First-principles data

According to r2SCAN meta-GGA, Sr-åkermanite (strontium magnesium disilicate) (P-42<sub>1</sub>m, No. 113) has a magnetization M of 0.00 μB/atom.